DFT results

| compound | symmetry | case | theory | remark | result |
|---|---|---|---|---|---|
| HfSiO4 with an amorphous structure | - | one H2O molecule, lowest-energy interstitial site of one cell, centre 2.46 Å from the nearest pristine host atom, shortest contact with the host H···O 1.72 Å, static configuration | r²SCAN+rVV10 | a learned potential made the glass; for the intact gas, which may also react with the glass | 7th highest harmonic normal-mode frequency of the gas species with the glass network fixed 360 1/cm; 8th highest harmonic normal-mode frequency of the gas species with the glass network fixed 250 1/cm; 9th highest harmonic normal-mode frequency of the gas species with the glass network fixed 190 1/cm |
| CH2N(a) → CH2(a) + N(a) on NiAl(110)-Al/Ni | - | - | optB88-vdW//rev-vdW-DF2 | not checked against measurements | ΔE_rxn (species adsorbed separately) 0.70 eV |
| low-density amorphous structure of InGaZnO4 at 5.24 grams per cubic centimetre | - | Ga atom (bonded to 4 O; 3.24 Å from the defect) at interstitial H (charge +1; as a hydroxyl; nearest metals Zn at 2.4 Å, In at 2.6 Å, In at 2.9 Å, In at 3.1 Å and Ga at 3.2 Å) | LAK on r²SCAN geometries | such values missed their lab check; a learned potential made the glass | ⁷¹Ga quadrupolar coupling constant C_Q -25.3 MHz |
| amorphous Al2O3 with 7.2 OH per nm² | - | reaction O-H* + AlMe3 → O-AlMe2* + CH4 (AlMe3 = trimethylaluminium) at a full inhibitor layer of bis(dimethylamino)dimethylsilane (bound by SiMe2(NMe2)2 + H* → SiC4H12N* + C2H7N; 1.8 per nm²), less one molecule per cell,, 1.11 nm² cell, gas at 10 Pa | transition-state theory on ωB97M-V//r²SCAN+rVV10 | not checked against measurements; one patch of a glass that a learned potential made; the slab has a lower form; with estimated vibrations | log10 of net reaction events per site per second at 150 °C, disregarding competing reactions 2.7; log10 of net reaction events per site per second at 250 °C, disregarding competing reactions 4.2; log10 of net reaction events per site per second at 350 °C, disregarding competing reactions 4.3 |
| H2* + Cl* → HCl* + H* on CoSi2 (110), mixed Co–Si terminated surface | - | - | rev-vdW-DF2 | not checked against measurements | ΔE_rxn (species adsorbed separately) 0.96 eV |
| CH3OH on the Ni/Si-terminated (111) surface of NiSi | - | - | r²SCAN+rVV10//rev-vdW-DF2 | the same calculation in rev-vdW-DF2 missed its lab check on binding energies | harmonic free energy of adsorption at 10 Pa and 200 °C 0.18 eV; harmonic free energy of adsorption at 10 Pa and 300 °C 0.42 eV; harmonic free energy of adsorption at 10 Pa and 400 °C 0.66 eV |
| anatase-phase TiO2 in which germanium replaces 2 of the titanium atoms in 8 formula units | - | one unstressed quasirandom C2/m supercell, prototype anatase axes ordered a ≤ b, constant-strain values for one domain at 0 K | LDA | the same calculation in r2SCAN+rVV10 missed its lab check | mean static relative permittivity 28.7; static dielectric constant ε0 in the a direction 31.4; total (electronic + ionic) dielectric constant along b 32.8; total (ionic + electronic) dielectric constant in the c direction 21.8 |
| EI fragmentation Ga(NCO)3 + e⁻ → [NCO]⁺ + Ga(NCO)2 + 2e⁻ (gas phase) | - | - | r²SCAN-D4//ωB97X-D3(BJ) | not checked against measurements | 0 K thermochemical threshold energy 15.75 eV |
| amorphous In-Ga-Zn oxide (In:Ga:Zn = 1:1:4) | - | O atom (bonded to 1 Ga and 3 Zn; 3.56 Å from the defect) at an O vacancy (charge +2; the missing O was bonded to 1 Ga and 3 Zn; nearest metals Zn at 1.8 Å, Zn at 2.3 Å, Zn at 2.3 Å, Ga at 2.3 Å and Ga at 3.2 Å) | HSE06 on r²SCAN geometries | such values missed their lab check; a learned potential made the glass; includes a lasting rearrangement of the glass | ¹⁷O NMR quadrupolar coupling parameter C_Q -3.91 MHz |
| gas-phase reaction NbMeF4 → NbF4 + Me | - | - | r²SCAN-D4//PBE0-D3(BJ) | not checked against measurements | DH_298 (bond dissociation enthalpy) 229.8 kJ/mol |
| amorphous In-Ga-Zn oxide (In:Ga:Zn = 3:1:2) | - | In atom (bonded to 5 O at 2.09 to 2.25 Å), defect-free, quenched sample 5 | r²SCAN | such values missed their lab check, which had only other elements; a learned potential made the glass | ¹¹⁵In quadrupolar coupling constant C_Q 176 MHz; asymmetry parameter of the nuclear quadrupole interaction 0.51 |
| 2H-WS2 | P63/mmc | Sb on W's site | r²SCAN+rVV10 with HSE06 band edges | this method missed its lab check | most positive stable charge state 0.00 e |
| hydroxylated wz-ZnO(0001) with 5.6 bridging OH per nm² | - | reaction O-H* + Hf(NEtMe)4 → O-Hf(NEtMe)3* + HNEtMe (first ligand exchange), slab model with a 1.08 nm² lateral cell | HSE06-D3(BJ)//r²SCAN+rVV10 | r2SCAN+rVV10 missed its lab check on barriers; crowded by its periodic images; other bonds change too; the polar slab has an unscreened field | activation energy from the start of the reaction path 0.20 eV; apparent activation energy (TS relative to the separated reactants) -2.79 eV; reverse reaction barrier relative to the adsorbed product state 0.64 eV |
| gas-phase dissociative electron attachment e⁻ + Ga(MeCp) → Ga⁻ + MeCp | - | - | r²SCAN-D4//ωB97X-D3(BJ) | not checked against measurements; an atom's spin-orbit lowering may be too small | 0 K thermochemical threshold energy 3.04 eV |
| gas-phase dissociation ZnMe(SMe) → ZnMe + SMe | - | - | B2GP-PLYP-D3(BJ)//ωB97X-D3(BJ) | not checked against measurements | bond dissociation energy at 0 K 3.35 eV |
| a-SiO2 surface at a coverage of 4.1 F atoms per nm² | - | band of the symmetric Si-F stretch of F bonded to Si (one mode per cell), computational cell 1.5 nm² in area | PBEsol | not checked against measurements; one small patch, and a learned potential made the glass; rough, from few k-points | infrared band strength per cell, summed over the two in-plane axes 140 km/mol |
| H3O⁺-assisted cleavage of the Si–N bond of Si(NHSiH3)2(NH2)-NHSiH3 (a Si3N4 model cluster) by HF in water | - | 3 additional explicit water molecules, 1 M preassociated etchant, associative pathway | ωB97M-V/SMD//B3LYP-D4 | this method missed its lab check | reactant-complex free energy at 25 °C, referenced to the free reactants -27.4 kJ/mol; ΔG‡(TS1) relative to separated reactants (Si–F formation + 3 H transfers, 25 °C) -8.0 kJ/mol; free-energy difference at 25 °C (first intermediate, an adduct, minus separated reactants) -55.9 kJ/mol; relative free energy at 25 °C of the adduct formed as the second intermediate, with the sum of the isolated reactants set to zero -80.4 kJ/mol; G(TS3, Si-N breaking) − ΣG(isolated reactants) at 25 °C -49.4 kJ/mol; ΔG of the product complex vs. separated reactants (25 °C) -108.0 kJ/mol |
| anatase TiO2 with 1 Ba for Ti and 2 Ta for Ti in 16 formula units | - | lowest arrangement found, stress-free, space group P1, the ideal anatase cell's axes a ≤ b | r²SCAN+rVV10 | this method missed its lab check; the cell is polar, so this may be a frozen ferroelectric's response | wavenumber of the soft transverse optical phonon polarised along a 245 1/cm; soft-mode frequency along the b axis 255 1/cm; frequency of the c-polarised soft phonon 319 1/cm; soft-mode fraction of the ionic dielectric constant along a 0.12; soft-mode fraction of the ionic dielectric tensor component ε_ion,bb 0.10; relative weight of the soft mode in the phonon part of the permittivity (E ∥ c) 0.14 |
| dissociation of an isolated GaH2(NH2) molecule into GaH(NH2) and H⁻ upon capture of a free electron | - | - | CCSD(T)//ωB97X-D3(BJ) | not checked against measurements | 0 K thermochemical threshold energy 2.78 eV |
| CH3Cl on Al-terminated Al3Ta(110) | - | - | optB88-vdW//rev-vdW-DF2 | the same calculation in rev-vdW-DF2 missed its lab check on binding energies | harmonic free energy of adsorption at 10 Pa and 200 °C 0.65 eV; harmonic free energy of adsorption at 10 Pa and 300 °C 0.86 eV; harmonic free energy of adsorption at 10 Pa and 400 °C 1.05 eV |
| reaction ZnHBr⁺(g) → ZnBr(g) + H⁺(g) | - | - | ωB97M-V//ωB97X-D3(BJ) | not checked against measurements | dissociation energy at 0 K 6.37 eV |
| initially bare m-HfO2(-111) after adsorption of 3.1 HCl/nm² | - | periodic surface cell, 1.31 nm² in area | HSE06//r²SCAN+rVV10 | a rebuilt layer, which a real surface needn't reach | slab VBM vs. vacuum -8.07 eV; LUMO level of the slab relative to vacuum -2.71 eV |
| ZrSi | Cmcm | Zr-Si divacancy | RPBE | the same calculation in r2SCAN missed its lab check on diffusion in compounds | effective formation energy at 300 °C and exact stoichiometry 3.60 eV |
| tetragonal P42/nmc ZrO2 containing 12.5 Y atoms per 100 cation sites and 3.12 compensating vacancies per 100 O sites (dopants successively filling adjacent cation sheets normal to the polar phase's [010] direction) | - | fully relaxed Zr28Y4O62 supercell | r²SCAN | the same calculation in r2SCAN+rVV10 missed its lab check; the polar phase is strongly distorted | energy relative to the polar orthorhombic Pca2_1 phase -14.1 meV per formula unit |
| N2 O1 Si2 | Cmc21 | C_{N}-V_{O} pair, charge state -1 | r²SCAN | - | Bader charge of one Si atom 1.0 Å from the defect center 2.38 e; Bader charge of one N atom 2.4 Å from the defect center -2.30 e; Bader charge of one N atom 2.5 Å from the defect center -2.30 e; Bader charge of one Si atom 2.5 Å from the defect center 3.05 e; partial charge q from Bader analysis of one Si atom 2.6 Å away from the defect center, the lower in signed value of 2 types there 2.12 e; net Bader charge of one silicon atom located 2.6 Å from the center of the defect, for the higher-valued of 2 kinds of site there 3.05 e |
| SiBr2Cl2 on Si-terminated NbSi2(10-12) | - | - | rev-vdW-DF2 | this method missed its lab check on binding energies | harmonic free energy of adsorption at 10 Pa and 200 °C 0.84 eV; harmonic free energy of adsorption at 10 Pa and 300 °C 1.09 eV; harmonic free energy of adsorption at 10 Pa and 400 °C 1.35 eV |
| surface decomposition of SiHF* to SiF* + H* on the Si termination of TiSi2(111) in the C54 phase | - | - | RPBE//rev-vdW-DF2 | the surface itself rearranges | activation energy from the adsorbed reactant 0.58 eV |
| gaseous CrO2(OH)2 | - | name: dihydroxodioxochromium | ωB97M-V without VV10//ωB97X-D3(BJ) | - | dipole moment 1.76 D |
| pristine Pd(111) | - | C atom (in C3H9Si; bonded to 3 H and Si; one of 3 alike) of the adsorbed product of the step SiMe3(NMe2) → SiMe3* + NMe2*, surface coverage 0.95 nm⁻² | r²SCAN+rVV10 | the product may have lower forms | minimum C–H bond length 1.09 Å; longest C–H bond 1.10 Å; interatomic distance between bonded C and Si atoms 1.88 Å; z − z(top heavy atom of the adsorbate-free surface) 3.1 Å |
| thermal ALD of rhodium on Rh(111) with Rh(N,N'-dimethylacetamidinate)(CO)2 followed by H2 | - | doses: 10 Pa for 2 s then 100 Pa for 10 s, with 5 s purges, Me-amd: N,N'-dimethylacetamidinate | a mean-field microkinetic model on RPBE//rev-vdW-DF2 (worse than guessing on published processes) | this model missed its lab check; the model has no sink for the precursor's carbon, so any that stays limits growth; self-limited growth; growth that counts as self-limited may still rise with the dose | net number of Rh atoms deposited per unit area per cycle at 200 °C 6.2 atoms/nm²; net number of Rh atoms deposited per unit area per cycle at 300 °C 3.4 atoms/nm² |
| antiparallel bilayer of WS2 on MoS2 in AbA AcA stacking | - | atomic planes listed from the bottom, A/B/C for anions, layers strained to share one in-plane unit cell | LDA | not checked against measurements | energy relative to AbA BaB stacking 66.85 meV per unit cell; vdW gap d_vdW (atomic plane to atomic plane) 3.618 Å; Δφ (electrostatic potential in vacuum, above minus below) 15.7 mV |
| amorphous multicomponent oxide with In, Ga and Zn cations in a mole ratio of 4:2:3 | - | O atom (neighbours Zn at 1.99 Å (which has 4 O), In at 2.20 Å (5 O), In at 2.21 Å (6 O), In at 2.28 Å (6 O)), defect-free quenched configuration #4, spectral broadening 1 eV, measured ZnO peak used as the energy calibration standard | r²SCAN with a full core hole | such values missed their lab check; a learned potential made the glass | O K-edge onset energy (σ = 0.25 Mb) 531.42 eV; O K-edge absorption centroid position in the 528–548 eV window 538.21 eV; photon energy of the 1st of 4 absorption maxima at the oxygen K edge 532.8 eV; O K-edge photoabsorption peak location (no. 2 of 4) 535.2 eV; O K-edge XAS peak energy E_peak (3rd of 4) 537.4 eV; O K-edge XAS peak position (4th of 4 peaks) 540.0 eV |